Calculations on LaNi₂SiGe (Fmm2) with revPBE (remark: doubtful: it includes the strain energy of another functional's geometry) yield an E_mix (ref. LaNi₂Ge₂ and LaNi₂Si₂, both I4/mmm) of 0.435 meV/atom.